crystal, space group, functional, calculated E_gap [eV]
tetragonal NiPd6Pt, "P4/mmm, tetragonal", HSE06, 0.0
tetragonal Ta4MoRh, "P4/mmm, tetragonal", r2SCAN, 0.0